First-principles data

Formula, Symmetry, Case, Method, Result
Zn4SeS2Te, Cm, "+3.6% uniaxial strain along [100], other dimensions held", vdW-DF-cx, computed lowest direct band-gap energy E_dir 0.692 eV
ordered Cd0.25Zn0.75Se0.75Te0.25, R3m, -, LDA, mean atomic volume 24.5 Å³/atom